{"formula": "pyrite iridium oxide", "case": "fluorine replacing oxygen (F_O), 1/16 substitution", "xc": "r2SCAN+D3(BJ)-ATM", "density of states within about 0.4 eV of the Fermi level [states/eV per atom]": 0.591}
{"formula": "RhCaAsF", "sg": "P4/nmm", "case": "neutral calcium vacancy (V_Ca), 32-atom supercell", "xc": "DFT-HSE06", "density of states within about 0.4 eV of the Fermi level [states/eV per atom]": 0.261}
{"formula": "Ni5GeSi", "sg": "P4/mmm", "case": "neutral Si-on-Ge antisite, 28-atom cell", "xc": "DFT-PBEsol", "density of states within about 0.4 eV of the Fermi level [states/eV per atom]": 0.461}
{"formula": "TiHf₇C₈", "sg": "R3̄m", "case": "zirconium replacing hafnium (Zr_Hf) (site 2 of 4), 1/21 substitution", "xc": "DFT-PBEsol", "density of states within about 0.4 eV of the Fermi level [states/eV per atom]": 0.154}
{"formula": "Ti4InC2P", "sg": "P-6m2", "case": "Ta substituting for Ti (site 2 of 2), 1 in 16", "xc": "DFT-HSE06", "density of states within about 0.4 eV of the Fermi level [states/eV per atom]": 0.322}
{"formula": "Cu₄CaP₂", "sg": "P4₂/mnm", "xc": "BLYP", "density of states within about 0.4 eV of the Fermi level [states/eV per atom]": 0.193}
{"formula": "SnTiNb2S8", "sg": "C2", "xc": "r2SCAN+SOC", "density of states within about 0.4 eV of the Fermi level [states/eV per atom]": 0.435}
{"formula": "OsZrAs", "sg": "P31m", "case": "neutral arsenic vacancy (V_As) (next to 3 Os and 6 Zr), 27-atom supercell", "xc": "r2SCAN+SOC", "density of states within about 0.4 eV of the Fermi level [states/eV per atom]": 0.391}